{"compound": "RuCdTeO6", "space_group": "P-31c, trigonal", "method": "r2SCAN", "main component Vzz of the EFG tensor at Cd [×10²¹ V/m²]": 2.84, "asymmetry parameter η of the Cd EFG tensor": 0.97, "main component Vzz of the EFG tensor at Ru [×10²¹ V/m²]": 14.3, "asymmetry parameter η of the Ru EFG tensor": 0.03, "Ru quadrupolar coupling magnitude [MHz]": 159, "highest Ru NQR frequency [MHz]": 47.6}
{"compound": "Au2GeSb", "space_group": "R-3m, rhombohedral", "method": "r2SCAN", "main component Vzz of the EFG tensor at Ge [×10²¹ V/m²]": 4.35, "asymmetry parameter η of the Ge EFG tensor": 0.00, "Ge quadrupolar coupling magnitude [MHz]": 20.6, "highest Ge NQR frequency [MHz]": 3.44, "main component Vzz of the EFG tensor at Sb [×10²¹ V/m²]": -3.24, "asymmetry parameter η of the Sb EFG tensor": 0.00}
{"compound": "MnCo2CuN", "space_group": "P4/mmm", "method": "r2SCAN", "main component Vzz of the EFG tensor at Mn [×10²¹ V/m²]": -6.54, "asymmetry parameter η of the Mn EFG tensor": 0.00, "Mn quadrupolar coupling magnitude [MHz]": 52.2, "highest Mn NQR frequency [MHz]": 15.7, "main component Vzz of the EFG tensor at Co [×10²¹ V/m²]": -5.03, "asymmetry parameter η of the Co EFG tensor": 0.69}
{"compound": "RhCa2SrBa", "space_group": "P4/mmm, tetragonal", "method": "r2SCAN", "main component Vzz of the EFG tensor at Ba [×10²¹ V/m²]": -3.79, "asymmetry parameter η of the Ba EFG tensor": 0.00, "Ba quadrupolar coupling magnitude [MHz]": 21.6, "highest Ba NQR frequency [MHz]": 10.8, "main component Vzz of the EFG tensor at Sr [×10²¹ V/m²]": -0.86, "asymmetry parameter η of the Sr EFG tensor": 0.00}